First-principles data

formula & space group & theory & result \\
\hline
RhSi (rhodium monosilicide) & P2$_{1}$/c & r2SCAN & abs. cross section per particle volume (small sphere in water, 400–700 nm) 10 μm²/μm³; abs. cross section per particle volume (small sphere in water, 700–1350 nm) 2.8 μm²/μm³ \\
La$_{3}$N$_{6}$V$_{2}$ & I4/mmm & r2SCAN & principal component of the electric field gradient at the vanadium site 5.10 ×10²¹ V/m²; EFG asymmetry parameter η at the V site 0.00; V quadrupolar coupling magnitude 6.42 MHz; highest nuclear quadrupole resonance frequency of vanadium 1.37 MHz \\
HfIr$_{3}$Zn$_{2}$ & Cmmm & r2SCAN & atomic volume 14.8 Å³ per atom \\
Rb2Y2US6 & C2/m & r2SCAN+rVV10 & number of electrons in occupied 3p states per S atom 4.8; barycentre of the filled part of the S 3p band referenced to the valence band edge E$_{v}$ -2.66 eV \\
LaP$_{2}$Pt$_{7}$Sb$_{2}$ & I4/mmm & r2SCAN & maximum ρλ over the transport axes 27.9 ×10⁻¹⁶ Ω m² \\
GaSi$_{2}$Sr$_{2}$ & C2/m & r2SCAN & abs. cross section per particle volume (small sphere in water, 400–700 nm) 13 μm²/μm³; abs. cross section per particle volume (small sphere in water, 700–1350 nm) 9.2 μm²/μm³ \\
NdBi & Fm-3m & r2SCAN+rVV10 & number of electrons in occupied 5d states per Nd atom 2.0; number of electrons in occupied 6s states per Bi atom 1.6; occupied Bi 6s band center relative to the Fermi level -10.57 eV; number of electrons in occupied 6p states per Bi atom 3.8; occupied Bi 6p band center relative to the Fermi level -2.04 eV \\
CaLiN$_{3}$U & P2$_{1}$/m & r2SCAN & nearest-neighbour U–N distance 2.01 Å; nearest-neighbour Li–N distance 2.03 Å; nearest-neighbour Ca–N distance 2.37 Å \\
MgGa$_{2}$Se$_{4}$ (magnesium gallium selenide) & P$\bar{4}$2m & r2SCAN + spin-orbit coupling & valence-band spin splitting Δ$_{v}$ 0.00 meV; VB spin-splitting coefficient α 0.07 eV Å; CB spin splitting 0.00 meV; spin-splitting coefficient α$_{CB}$ 0.09 eV Å \\
AuMn$_{2}$Rh & Pmmm & r2SCAN & abs(m$_{spin}$) on Mn (SOC) 4.00 μB \\
Ni$_{2}$SnTe$_{2}$ & P6$_{3}$/mmc & r2SCAN+rVV10 & average Bader charge of Ni -0.19 e; average Bader charge of Sn 0.57 e; average Bader charge of Te -0.09 e \\
CaGaLaRh & Amm2 & r2SCAN & abs. cross section per particle volume (small sphere in water, 400–700 nm) 19 μm²/μm³; abs. cross section per particle volume (small sphere in water, 700–1350 nm) 6.1 μm²/μm³ \\
α-sodium monouranate & - & r2SCAN & number of electrons in occupied 6d states per U atom 1.7; barycentre of the filled part of the U 6d band referenced to the valence band edge E$_{v}$ -3.35 eV; number of electrons in occupied 5f states per U atom 2.5; barycentre of the filled part of the U 5f band referenced to the valence band edge E$_{v}$ -1.90 eV; number of electrons in occupied 2p states per O atom 4.7; barycentre of the filled part of the O 2p band referenced to the valence band edge E$_{v}$ -2.23 eV \\
TlYMo2O8 & P-3m1 & r2SCAN & formation energy from the elements -2.42 eV/atom \\
B-type thulium pyrosilicate & - & r2SCAN & elastic stiffness constant C$_{11}$ 270 GPa; elastic stiffness constant C$_{12}$ 85.0 GPa; elastic stiffness constant C$_{13}$ 114 GPa; elastic stiffness constant C$_{22}$ 289 GPa; elastic stiffness constant C$_{23}$ 65.4 GPa; elastic stiffness constant C$_{33}$ 210 GPa \\
Sb$_{2}$SnZr$_{5}$ & I4/mcm & r2SCAN & color coordinate L* 73; CIE 1976 a* coordinate 1; CIELAB b* 4; colour coordinate C* (CIELAB) 4 \\
Cl$_{8}$CsMnSn$_{2}$ & P$\bar{1}$ & r2SCAN+U+rVV10 & net magnetic moment μ 0.33 μB per atom \\
Ge$_{2}$PdSc$_{3}$Zn$_{3}$ & P$\bar{6}$2m & r2SCAN & mean Bader basin volume V$_{Bader}$ of Sc 11.6 Å³; mean Bader basin volume V$_{Bader}$ of Pd 22.4 Å³; mean Bader basin volume V$_{Bader}$ of Zn 15.6 Å³; mean Bader basin volume V$_{Bader}$ of Ge 25.1 Å³ \\
Zr2CP & P63/mmc & r2SCAN & reflectance dip wavelength 560 nm; dip reflectivity R$_{dip}$ 40 % \\
Y3IrIn3Ge2 & P-62m & r2SCAN & atomic volume 22.0 Å³ per atom \\
Mo$_{2}$TaV & P4/mmm & r2SCAN & formation energy from the elements -0.13 eV/atom \\
Cu$_{3}$Fe & P$\bar{6}$m2 & r2SCAN & color coordinate L* 81; CIE 1976 a* coordinate 2; CIELAB b* 2; colour coordinate C* (CIELAB) 3 \\
Ge$_{2}$Nb$_{3}$Ru$_{3}$Si & P31m & r2SCAN & elastic stiffness constant C$_{11}$ 373 GPa; elastic stiffness constant C$_{12}$ 154 GPa; elastic stiffness constant C$_{13}$ 167 GPa; elastic stiffness constant C$_{33}$ 306 GPa; elastic stiffness constant C$_{44}$ 117 GPa; elastic stiffness constant C$_{15}$ 12.8 GPa \\
Sn7GeO16 & Immm & r2SCAN & average Bader charge of Sn 2.63 e; average Bader charge of Ge 2.54 e; average Bader charge of O -1.31 e \\
Rb$_{2}$PdCl$_{4}$ (rubidium tetrachloropalladate(II)) & P4/mmm & r2SCAN+rVV10 & number of electrons in occupied 4p states per Rb atom 6.0; barycentre of the filled part of the Rb 4p band referenced to the valence band edge E$_{v}$ -9.12 eV; number of electrons in occupied 4d states per Pd atom 8.8; barycentre of the filled part of the Pd 4d band referenced to the valence band edge E$_{v}$ -1.39 eV; number of electrons in occupied 3p states per Cl atom 5.6; barycentre of the filled part of the Cl 3p band referenced to the valence band edge E$_{v}$ -2.13 eV \\
B$_{4}$FeMn$_{3}$ & Pm & r2SCAN & atomic volume 8.3 Å³ per atom \\
Na$_{2}$O$_{6}$PbU & R3 & r2SCAN shifted to the HSE06 gap + spin-orbit coupling & refractive index in the long-wavelength limit 2.15; electronic dielectric constant 4.61; optical constant n at 589 nm 2.26; long-wavelength birefringence 0.007; Δn at 589 nm 0.010; direct absorption onset at α = 1 μm⁻¹ 2.90 eV \\
N$_{2}$O$_{3}$ (nitrogen(III) oxide) & P2$_{1}$2$_{1}$2$_{1}$ & r2SCAN+rVV10 & elastic stiffness constant C$_{44}$ 7.2 GPa; elastic stiffness constant C$_{55}$ 2.6 GPa; elastic stiffness constant C$_{66}$ 5.5 GPa \\
CuMnFe4O8 & F-43m & r2SCAN+U & nearest-neighbour Cu–O distance 1.98 Å; nearest-neighbour Mn–O distance 2.00 Å; nearest-neighbour Fe–O distance 2.03 Å \\
GeNb$_{2}$Ni$_{3}$ & P6$_{3}$/mmc & r2SCAN & bandwidth of hyperbolic dispersion 0.00 eV; mean imaginary part of the interband dielectric function from 800 to 2500 nm 49 \\
Ca4Zn & I4/mmm & r2SCAN & elastic stiffness constant C$_{11}$ 44.5 GPa; elastic stiffness constant C$_{12}$ 6.3 GPa; elastic stiffness constant C$_{13}$ 15.6 GPa; elastic stiffness constant C$_{33}$ 33.6 GPa; elastic stiffness constant C$_{44}$ 17.2 GPa; elastic stiffness constant C$_{66}$ 10.7 GPa \\
CaCrO$_{8}$P$_{2}$ & P$\bar{3}$ & r2SCAN+U shifted to the HSE06 gap & calculated E$_{onset}$ − E$_{g}$ 0.19 eV; direct absorption onset at α = 10 μm⁻¹ 2.01 eV; coefficient of direct absorption for 589 nm light 25 per μm; ideal solar cell efficiency for a 0.5 μm thick absorber with direct absorption only 20.5 % \\